First-principles data

compound & space group & case & method & remark & result & experiment \\
\hline
BaMoTeO5F2 & P21/c & - & a photodiode's simulation (drift-diffusion, with HSE06's gap and AMSET on r2SCAN's bands) & - & photodiode bandwidth 0.29 GHz; bandwidth-efficiency product 0.29 GHz; saturation current density 36.9 A/cm²; quantum efficiency at 193 nm 100 % & - \\
trigonal Pd3Te4 & P-3m1, trigonal & - & r2SCAN+rVV10 & - & net moment 0.00 μB/atom & - \\
Sc4NS3 & Cmmm & spin-orbit: if heavy & anisotropic Eliashberg theory in r2SCAN & - & superconducting temperature by anisotropic Eliashberg theory in r2SCAN, with any correction for spin-orbit coupling 0.3 K & - \\
NaYMnWO6 & P21 & - & derived from displacements and Berry phases for the dielectric response (r2SCAN+U) & - & mean frequency of the polar vibrations 221 cm⁻¹ & - \\
ilmenite-type MgSnO3 & - & temperature: 300, grain: 20 & Boltzmann equation in PBEsol & - & mean lattice thermal conductivity at 300 K by the Boltzmann equation in PBEsol 12.42 W/(m K); lattice thermal conductivity in its worst direction at 300 K by the Boltzmann equation in PBEsol 11.81 W/(m K); ratio of the best direction's lattice thermal conductivity to the worst's at 300 K by the Boltzmann equation in PBEsol 1.08; mean width of the phonons, as a share of their frequency, at 300 K by the Boltzmann equation in PBEsol 1.40 %; share of the lattice thermal conductivity that is tunnelling between modes at 300 K by the Boltzmann equation in PBEsol 2.00 %; mean lattice thermal conductivity in grains of 20 nm at 300 K by the Boltzmann equation in PBEsol 3.78 W/(m K) & MgSnO3 (phase not stated): thermal conductivity 0.0808 W/(cm K) (321.7 K, bulk density 5.18 g/cm3, water absorption 0.26%) \\
monoclinic Ti5O2 & C2/m, monoclinic & - & r2SCAN+rVV10, for the best-conducting or the mean polarisation & above a zero of ε1 at 3.13 eV that is too damped to count & energy of the lowest plasmon for the best-conducting or the mean polarisation 17.52 eV & - \\
monoclinic CuVSbO6 & Pc, monoclinic & - & harmonic phonons (r2SCAN+U, with PBEsol+U's Born charges) & - & lowest optical phonon at Γ (negative if imaginary) by r2SCAN+U 88 cm⁻¹; highest phonon at Γ without the LO shift by r2SCAN+U 834 cm⁻¹; lowest phonon among the waves that double the cell (negative if imaginary) by r2SCAN+U 57 cm⁻¹; most imaginary phonon (negative, or 0 if there is none) by r2SCAN+U 0 cm⁻¹; top of the phonon spectrum by r2SCAN+U 848 cm⁻¹; mean phonon frequency by r2SCAN+U 383 cm⁻¹ & - \\
Fe5Co & P4/mmm & - & DFT (r2SCAN) & - & net moment 2.52 μB/atom & - \\
Mg3ZnGa3 & C2/m & - & DFT (PBEsol) & - & density 4.38 g/cm³; energy above competing phases 24 meV/atom; states at Fermi level 0.30 per eV per atom & - \\
monoclinic Fe2(SO4)3 & - & - & hybrid DFT (HSE06) & - & energy of formation -1.51 eV/atom & formation enthalpy -2585.2 kJ/mol (monoclinic, 298.15 K, acid solution calorimetry) \\
orthorhombic Hf2Zr3Ge2Sb2 & Cmcm, orthorhombic & - & r2SCAN+rVV10 & - & rise of the highest Raman-active line for 1% of linear compression 11.6 cm⁻¹ & - \\
V6GaC4 & Cmcm & - & linear response in PBEsol & - & electron-phonon coupling λ 0.32 & - \\
monoclinic Ba11Mg8Bi14(001) slab & C2/m, monoclinic & - & DFT (r2SCAN) & - & surface energy 0.55 J/m2 & - \\
monoclinic Sb2Se3 & P21/c, monoclinic & - & r2SCAN+rVV10 & - & net moment 0.00 μB/atom & - \\
tetragonal ordered ZnSe0.75S0.25 & I-42m, tetragonal & temperature: 300 & Boltzmann equation in r2SCAN+rVV10 & - & mean lattice thermal conductivity at 300 K by the Boltzmann equation in r2SCAN 17.51 W/(m K); lattice thermal conductivity in its worst direction at 300 K by the Boltzmann equation in r2SCAN 17.10 W/(m K); ratio of the best direction's lattice thermal conductivity to the worst's at 300 K by the Boltzmann equation in r2SCAN 1.07; mean width of the phonons, as a share of their frequency, at 300 K by the Boltzmann equation in r2SCAN 1.20 %; share of the lattice thermal conductivity that is tunnelling between modes at 300 K by the Boltzmann equation in r2SCAN 1.00 % & - \\
monoclinic Li3Mg8Ag & C2/m, monoclinic & - & DFT (r2SCAN) & - & theoretical band gap 0.00 eV & - \\
Sc2MoO6 & P321 & - & DFT (r2SCAN) & - & net moment 0.00 μB/atom & - \\
monoclinic TaSe4 & C2/c, monoclinic & - & r2SCAN+rVV10 & - & bulk modulus 33 GPa & - \\
monoclinic ordered MgGeSb1.5P0.5 & C2, monoclinic & - & hybrid DFT (HSE06) & - & theoretical least direct gap 1.18 eV & - \\
cubic Cs2NaAsBr6 & Fm-3m, cubic & - & r2SCAN+rVV10 & - & bulk modulus 22 GPa & - \\
Cd2Nb2O7 & Fd-3m & - & DFT (r2SCAN) & - & theoretical band gap 2.57 eV & - \\
Cu2InAlSe4 & I-4 & - & DFT (r2SCAN) & - & density 5.27 g/cm³; energy above competing phases 4 meV/atom; cohesive energy 3.64 eV/atom & - \\
tetragonal Li2SrSiSe4 & I-42m, tetragonal & - & DFT (r2SCAN) & - & net moment 0.00 μB/atom & - \\
rhombohedral Pb2PoTe(10-14) slab & R-3m, rhombohedral & - & r2SCAN+rVV10 & - & ionization energy 4.66 eV & - \\